With r2SCAN+U+rVV10, we obtain for trigonal KVSbI6 (#149) an electrons per atom (filled shells, K 3p) of 6.0, a band centre from the valence band top (filled shells, K 3p) of -13.61 eV, an electrons per atom (filled shells, V 3d) of 3.7, a band centre from the valence band top (filled shells, V 3d) of -0.88 eV, an electrons per atom (filled shells, Sb 5s) of 2.0 and a band centre from the valence band top (filled shells, Sb 5s) of -8.45 eV.
With r²SCAN, we obtain for hexagonal Sr2LaAu6 (#191) a nearest neighbours (Au–Au) of 2.74 Å, a nearest neighbours (La–Au) of 3.34 Å and a nearest neighbours (Sr–Au) of 3.35 Å.
With r2SCAN+rVV10, we obtain for triclinic C26H20N6O12 (#2) an electron mass (at 6° from the normal to the ac plane) of 6.0 m_e and an electron mass (at 4° from a) of 50 m_e.
With r2SCAN+rVV10, we obtain for triclinic C12H8CdN2O5 (#2) a hole mass (at 6° from the normal to the bc plane) of 4.0 m_e, a hole mass (at 6° from [011]) of 6.8 m_e and a hole mass (at 7° from [01−1]) of 35 m_e.
With r²SCAN, we obtain for cubic RhPt3 (#221) a mean Bader charge (Rh) of 0.28 e and a mean Bader charge (Pt) of -0.09 e.
With r2SCAN+rVV10, we obtain for rhombohedral ordered Rb2Se0.5S0.5 (#166) a volume of 40.2 Å³/atom.
Calculations on monoclinic Fe5Co2 (#12) with r²SCAN yield a field gradient Vzz (Co) of -1.48 ×10²¹ V/m², a field gradient's asymmetry (Co) of 0.09, a quadrupole coupling size (Co) of 15.0 MHz and a highest NQR line (Co) of 3.22 MHz.
Calculations on MnC2O4·3H2O (Pcca) with r2SCAN+U+rVV10 shifted to the HSE06 gap yield a refractive index at 589 nm (along a) of 1.62, a refractive index at 589 nm (along b) of 1.51 and a refractive index at 589 nm (along c) of 1.52.